According to r2SCAN, cubic ZnTe has a Γ-point frequency of the computational cell's topmost phonon branch of 176.1 1/cm.
According to r²SCAN+SOC, Au4CuSi (P4/mmm) has a heat of formation of 0.05 eV per atom.
According to vdW-DF2, Sc3HfZr2Ru6 (Immm) has a heat of formation of -0.76 eV per atom.
According to PET-OMAD-S (machine-learned potential), MgPt2Si2 (C2/m) has a volume of 16.3 Å³/atom.
At the SevenNet-l3i5 (machine-learned potential) level, Ni4BP (P4/mmm) shows a volume of 10.6 Å³/atom.
At the TM level, LiZrIrSi (F-43m) shows a harmonic average of the effective mass of holes over crystal directions of 0.677 m_e.
At the r2SCAN level, Cs2PtF2Br2 (Pmm2) shows a volume of 31.8 Å³/atom.
According to PET-OMat-S (machine-learned potential), CaAu2GeS4 (I222) has a heat of formation of -0.67 eV per atom.